Computed values

[DFT-HSE06] baddeleyite-type hafnium dioxide, pair made of a missing O atom and W at the Hf position, charge -1, spin 3/2, on the O site with 3 Hf at a mean 2.08 Å, about C1 symmetry, nucleus: Hf with 7 O at 2.05 to 2.25 Å, 3.31 Å from the atom with the most spin (remark: hardly checked against measurements for such a metal; the isotropic part lacks core polarization): ¹⁷⁷Hf Fermi contact hyperfine interaction = 5.15 MHz, axial part (A∥ − A_iso)/2 of the ¹⁷⁷Hf hyperfine tensor = -0.15 MHz